First-principles data

Q: What does HSE06+D3(BJ)//r2SCAN+rVV10 give for a 4-atom Ta cluster on bare α-Al2O3(0001) (lowest form found, unreacted with the surface) (remark: the same calculation in r2SCAN+rVV10 missed its lab check; the flat form isn't level)?
A: The cluster binding energy per atom vs. separated adatoms on the surface (positive = bound) is 1.89 eV, the average binding energy per atom of the supported cluster, free-atom reference (positive = bound) is 5.56 eV and the splitting energy into 2-atom + 2-atom adsorbed clusters is 4.14 eV.

Q: What does r2SCAN+rVV10 give for Ir2 cluster adsorbed on monolayer WS₂ (lowest form found, unreacted with the surface) (remark: this method missed its lab check; rests on an intact structure that is metastable against reacting with the surface)?
A: The cluster binding energy per atom vs. separated adatoms on the surface (positive = bound) is 0.49 eV, the E_(N−1) + E1 − EN (adsorbed clusters and isolated adatom) is 0.97 eV, the per-atom energy with the bulk metal as zero is 4.29 eV and the average binding energy per atom of the supported cluster, free-atom reference (positive = bound) is 3.29 eV.

Task: estimate the PBEsol result for Au5/Mo(110) (lowest form found, unreacted with the surface) (remark: the same calculation in r2SCAN+rVV10 missed its lab check).
Answer: cluster binding energy per atom vs. separated adatoms on the surface (positive = bound) 0.12 eV, per-atom energy with the bulk metal as zero -0.45 eV, average binding energy per atom of the supported cluster, free-atom reference (positive = bound) 4.19 eV and splitting energy into 3-atom + 2-atom adsorbed clusters 0.24 eV

Task: estimate the PBEsol result for a 3-atom Au cluster on Si(111), with one CH3 on each top Si atom (lowest form found, unreacted with the surface) (remark: the same calculation in r2SCAN+rVV10 missed its lab check; may include a change of the surface itself).
Answer: cluster binding energy per atom vs. separated adatoms on the surface (positive = bound) 1.20 eV and E_(N−1) + E1 − EN (adsorbed clusters and isolated adatom) 1.16 eV

Q: What does r2SCAN+rVV10 give for a 2-atom Al cluster on bare NiSi(010), in the setting Pnma, whose b is the shortest axis (lowest form found, including any reaction with the surface) (remark: this method missed its lab check; may include a change of the surface itself; it reacts with the surface, and a lower structure may well be missing; the thin slab distorts; the surface is metastable, as it has a lower form)?
A: The cluster binding energy per atom vs. separated adatoms on the surface (positive = bound) is -0.08 eV, the per-atom energy with the bulk metal as zero is -0.70 eV and the average binding energy per atom of the supported cluster, free-atom reference (positive = bound) is 4.43 eV.

Q: What does RPBE give for Mo_5 cluster on the bare TiN(111) surface with Ti as the outermost layer (lowest form found, unreacted with the surface) (remark: the same calculation in r2SCAN+rVV10 missed its lab check; the program warned about an electronic state; the slab's magnetism may be an artefact)?
A: The cluster binding energy per atom vs. separated adatoms on the surface (positive = bound) is 0.92 eV and the E_(N−1) + E1 − EN (adsorbed clusters and isolated adatom) is 1.03 eV.

Task: estimate the PBEsol result for a 3-atom Ag cluster on bare InP(110) (lowest form found, unreacted with the surface) (remark: the same calculation in r2SCAN+rVV10 missed its lab check).
Answer: cluster binding energy per atom vs. separated adatoms on the surface (positive = bound) 0.43 eV, E_(N−1) + E1 − EN (adsorbed clusters and isolated adatom) 0.29 eV, per-atom energy with the bulk metal as zero 0.71 eV and average binding energy per atom of the supported cluster, free-atom reference (positive = bound) 2.38 eV

Q: What does PBEsol give for a 6-atom W cluster on bare wurtzite ZnO(10-10) (lowest form found, unreacted with the surface) (remark: the same calculation in r2SCAN+rVV10 missed its lab check; a larger cell may hold a lower, longer shape; rests on an intact structure that is metastable against reacting with the surface)?
A: The cluster binding energy per atom vs. separated adatoms on the surface (positive = bound) is 3.68 eV, the E_(N−1) + E1 − EN (adsorbed clusters and isolated adatom) is 4.62 eV, the per-atom energy with the bulk metal as zero is 2.60 eV, the average binding energy per atom of the supported cluster, free-atom reference (positive = bound) is 6.55 eV, the splitting energy into 4-atom + 2-atom adsorbed clusters is 4.67 eV and the splitting energy into 3-atom + 3-atom adsorbed clusters is 5.16 eV.